crystal; space group; case; functional; remark; energy of formation [eV]
Hf2MoN3; P-6m2; neutral N interstitial (N_i), vs. pure elements, 48 atoms/cell; r2SCAN+D3(BJ); doubtful: it includes the strain energy of another functional's geometry; 1.7
Pd2O3; Cmmm; neutral Pd interstitial (Pd_i), Pd-rich limit, 30-atom supercell; PBEsol; doubtful: two programs disagree under PBEsol; 2.8
Sc8Bi3AsTe4; R-3m; neutral antisite Bi on the Te sublattice (Bi_Te) (site 2 of 2), vs. pure elements, 32 atoms/cell; BEEF-vdW; doubtful: it includes the strain energy of another functional's geometry; 1.0
TiNbAlN; P-6m2; neutral missing N atom (v_N), vs. pure elements, 32 atoms/cell; r²SCAN; -; 3.6
Sc2AgGa2; P4/mbm; neutral missing Ga atom (v_Ga), vs. pure elements, 30 atoms/cell; r²SCAN; -; 1.9
MgPt2Si2; C2/m; neutral antisite Pt on the Mg sublattice (Pt_Mg), vs. pure elements, 30 atoms/cell; r²SCAN; -; 1.3
HfCo3Al2; P-3m1; neutral missing Co atom (v_Co) (next to 4 Al and 4 Hf), vs. pure elements, 36 atoms/cell; BEEF-vdW; doubtful: it includes the strain energy of another functional's geometry; 0.7
HfPd5Cu2; C2/m; neutral missing Cu atom (v_Cu), vs. pure elements, 32 atoms/cell; r²SCAN; -; 1.0
InGa4AlN6; R3; neutral In-on-Ga antisite (site 1 of 2), 24-atom cell, from the pure elements; SCAN; doubtful: it includes the strain energy of another functional's geometry; 1.3
BaSrAl4O8; P-31m; neutral Sr interstitial (Sr_i), vs. pure elements, 42 atoms/cell; r2SCAN+D3(BJ)-ATM; -; 5.4
Li2PdSb; F-43m; neutral antisite Pd on the Li sublattice (Pd_Li) (next to 4 Li and 4 Pd), vs. pure elements, 32 atoms/cell; mBEEF; doubtful: it includes the strain energy of another functional's geometry; 0.9
IrNi3Ge2; Pmc2_1; neutral missing Ge atom (v_Ge) (next to 4 Ir and 5 Ni), vs. pure elements, 24 atoms/cell; optB88-vdW; doubtful: it includes the strain energy of another functional's geometry; 1.7
SrCa3Pt; Pm-3m; neutral antisite Sr on the Pt sublattice (Sr_Pt), vs. pure elements, 40 atoms/cell; r²SCAN; -; 4.8
Ta2VRu5; Pbam; neutral antisite Ta on the vanadium sublattice (Ta_V), vs. pure elements, 32 atoms/cell; PET-MAD-S 1.6 (machine-learned potential); -; -0.2
In4Ga2AlAs7; Cm; neutral Ga interstitial, 42-atom cell, from the pure elements; mBEEF; doubtful: it includes the strain energy of another functional's geometry; 2.5
YAg5Al7; C2; neutral Ag vacancy (next to 4 Ag and 6 Al), 26-atom cell, from the pure elements; r²SCAN; -; 0.7
HgTl2F2; I4/mmm; neutral Hg-on-Tl antisite, 25-atom cell, from the pure elements; PBEsol; -; 1.5
Sc4PAsSb2; P2/m; neutral As interstitial (As_i), vs. pure elements, 32 atoms/cell; PBEsol; -; 2.0
USb; Fm-3m; neutral Sb interstitial, 32-atom cell, Sb-rich; optPBE-vdW; doubtful: it includes the strain energy of another functional's geometry; 2.5
WCr4; I4/m; neutral interstitial O (O_i), W-rich limit, 25-atom supercell; HSE06; doubtful: it includes the strain energy of another functional's geometry; -0.4
Y2SSe2; Cmcm; neutral interstitial He (He_i), vs. pure elements, 30 atoms/cell; HSE06; doubtful: it includes the strain energy of another functional's geometry; 1.0
Hf4S3Se3Te2; P1; neutral antisite Se on the S sublattice (Se_S) (site 1 of 3), vs. pure elements, 24 atoms/cell; rVV10; doubtful: it relaxed to a cell whose proportions differ from the given one's by over 8%; 0.6
InGa4BP6; P1; neutral missing P atom (v_P) (site 6 of 6), vs. pure elements, 24 atoms/cell; r²SCAN; -; 1.8
CdSb6S8I4; P-1; neutral missing Sb atom (v_Sb) (site 3 of 3), vs. pure elements, 38 atoms/cell; optPBE-vdW; doubtful: it includes the strain energy of another functional's geometry; 3.3
Chevrel-phase KMo6S8; -; neutral interstitial O (O_i), vs. pure elements, 30 atoms/cell; HSE06; doubtful: it includes the strain energy of another functional's geometry; -0.8
Mg2Y2Cu; C2/c; neutral missing Mg atom (v_Mg), vs. pure elements, 30 atoms/cell; HSE06; doubtful: it includes the strain energy of another functional's geometry; 1.3
Sc3NiAl5; P31m; neutral antisite Sc on the Al sublattice (Sc_Al) (6-fold site), vs. pure elements, 27 atoms/cell; AM05; doubtful: it includes the strain energy of another functional's geometry; 1.3
Ag2AuGaF6; C2/m; neutral interstitial O (O_i), vs. pure elements, 30 atoms/cell; SevenNet-l3i5 (machine-learned potential); -; 1.4
Pd2NiSe4; Imma; neutral antisite Ni on the Se sublattice (Ni_Se) (next to 2 Ni and 2 Pd), vs. pure elements, 28 atoms/cell; optPBE-vdW; doubtful: it includes the strain energy of another functional's geometry; 1.8
SrScPt2In; I-4m2; neutral missing Pt atom (v_Pt), vs. pure elements, 25 atoms/cell; PBEsol; -; 2.4
Sr2CaPt4Ga3; P-4m2; neutral missing Sr atom (v_Sr), vs. pure elements, 30 atoms/cell; HSE06; doubtful: it includes the strain energy of another functional's geometry; 2.6
Cs2Li2ZrSe4; C222; neutral missing Li atom (v_Li) (site 2 of 2), vs. pure elements, 36 atoms/cell; PBEsol; -; 3.1